compound	method	remark	result
Hf0.4Zr0.4Ba0.2O1.8 glass	r2SCAN+rVV10	a learned potential made the glass	harmonic heat capacity at 500 K 0.385 kJ/(kg K); harmonic heat capacity at 600 K 0.396 kJ/(kg K)
AlHfSiOxNy glass (Al:Hf:Si = 58:27:15, O:N = 50:50)	r2SCAN+rVV10	a learned potential made the glass	harmonic heat capacity at 100 K 0.144 kJ/(kg K); harmonic heat capacity at 150 K 0.236 kJ/(kg K); harmonic heat capacity at 200 K 0.318 kJ/(kg K); harmonic heat capacity at 250 K 0.385 kJ/(kg K); harmonic heat capacity at 300 K 0.439 kJ/(kg K); harmonic heat capacity at 400 K 0.513 kJ/(kg K)
Ge0.34As0.26Te0.4 glass	r2SCAN+rVV10	a learned potential made the glass	harmonic heat capacity at 500 K 0.258 kJ/(kg K); harmonic heat capacity at 600 K 0.259 kJ/(kg K)
amorphous Si66C34 at 2.531 g/cm³	r2SCAN+rVV10	a learned potential made the glass	harmonic heat capacity at 500 K 0.940 kJ/(kg K); harmonic heat capacity at 600 K 0.984 kJ/(kg K)
amorphous Ca70Mg20La10	r²SCAN	a learned potential made the glass	harmonic heat capacity at 100 K 0.416 kJ/(kg K); harmonic heat capacity at 150 K 0.474 kJ/(kg K); harmonic heat capacity at 200 K 0.498 kJ/(kg K); harmonic heat capacity at 250 K 0.509 kJ/(kg K); harmonic heat capacity at 300 K 0.516 kJ/(kg K); harmonic heat capacity at 400 K 0.523 kJ/(kg K)
glassy Co0.89Hf0.11	r²SCAN	a learned potential made the glass; some cells are partly ordered	harmonic heat capacity at 100 K 0.203 kJ/(kg K); harmonic heat capacity at 150 K 0.265 kJ/(kg K); harmonic heat capacity at 200 K 0.295 kJ/(kg K); harmonic heat capacity at 250 K 0.312 kJ/(kg K); harmonic heat capacity at 300 K 0.321 kJ/(kg K); harmonic heat capacity at 400 K 0.332 kJ/(kg K)
B0.68Y0.17P0.15O1.65 glass	r2SCAN+rVV10	a learned potential made the glass	harmonic heat capacity at 500 K 0.921 kJ/(kg K); harmonic heat capacity at 600 K 0.990 kJ/(kg K)
amorphous Si62Ca38 oxynitride with 22% N	r2SCAN+rVV10	a learned potential made the glass	harmonic heat capacity at 100 K 0.271 kJ/(kg K); harmonic heat capacity at 150 K 0.423 kJ/(kg K); harmonic heat capacity at 200 K 0.545 kJ/(kg K); harmonic heat capacity at 250 K 0.642 kJ/(kg K); harmonic heat capacity at 300 K 0.721 kJ/(kg K); harmonic heat capacity at 400 K 0.836 kJ/(kg K)
amorphous Co50Fe39B11	r²SCAN	a learned potential made the glass	harmonic heat capacity at 500 K 0.455 kJ/(kg K); harmonic heat capacity at 600 K 0.462 kJ/(kg K)
Zn0.78W0.15In0.07O1.335 glass	r2SCAN+rVV10	a learned potential made the glass	harmonic heat capacity at 500 K 0.488 kJ/(kg K); harmonic heat capacity at 600 K 0.502 kJ/(kg K)
Ba0.38B0.31Si0.31O1.465 glass	r2SCAN+rVV10	a learned potential made the glass	harmonic heat capacity at 100 K 0.228 kJ/(kg K); harmonic heat capacity at 150 K 0.306 kJ/(kg K); harmonic heat capacity at 200 K 0.368 kJ/(kg K); harmonic heat capacity at 250 K 0.418 kJ/(kg K); harmonic heat capacity at 300 K 0.460 kJ/(kg K); harmonic heat capacity at 400 K 0.525 kJ/(kg K)
Al0.41Hf0.34Si0.25O1.795 glass	r2SCAN+rVV10	a learned potential made the glass	harmonic heat capacity at 100 K 0.158 kJ/(kg K); harmonic heat capacity at 150 K 0.249 kJ/(kg K); harmonic heat capacity at 200 K 0.326 kJ/(kg K); harmonic heat capacity at 250 K 0.388 kJ/(kg K); harmonic heat capacity at 300 K 0.437 kJ/(kg K); harmonic heat capacity at 400 K 0.505 kJ/(kg K)
Si0.55B0.45O1.775 glass	r2SCAN+rVV10	a learned potential made the glass	harmonic heat capacity at 100 K 0.296 kJ/(kg K); harmonic heat capacity at 150 K 0.444 kJ/(kg K); harmonic heat capacity at 200 K 0.575 kJ/(kg K); harmonic heat capacity at 250 K 0.688 kJ/(kg K); harmonic heat capacity at 300 K 0.787 kJ/(kg K); harmonic heat capacity at 400 K 0.945 kJ/(kg K)
glassy Nb–Ni–Ti–Zr (25 at.% Nb, 25 at.% Ni, 25 at.% Ti and 25 at.% Zr)	r²SCAN	a learned potential made the glass	harmonic heat capacity at 100 K 0.226 kJ/(kg K); harmonic heat capacity at 150 K 0.280 kJ/(kg K); harmonic heat capacity at 200 K 0.305 kJ/(kg K); harmonic heat capacity at 250 K 0.318 kJ/(kg K); harmonic heat capacity at 300 K 0.325 kJ/(kg K); harmonic heat capacity at 400 K 0.333 kJ/(kg K)
Sn–O glass (33.3 at.% Sn and 66.7 at.% O)	r2SCAN+rVV10	a learned potential made the glass	harmonic heat capacity at 100 K 0.154 kJ/(kg K); harmonic heat capacity at 150 K 0.231 kJ/(kg K); harmonic heat capacity at 200 K 0.292 kJ/(kg K); harmonic heat capacity at 250 K 0.338 kJ/(kg K); harmonic heat capacity at 300 K 0.372 kJ/(kg K); harmonic heat capacity at 400 K 0.416 kJ/(kg K)
Ti0.67Nb0.27Ta0.06O2.165 glass	r2SCAN+rVV10	a learned potential made the glass	harmonic heat capacity at 500 K 0.676 kJ/(kg K); harmonic heat capacity at 600 K 0.701 kJ/(kg K)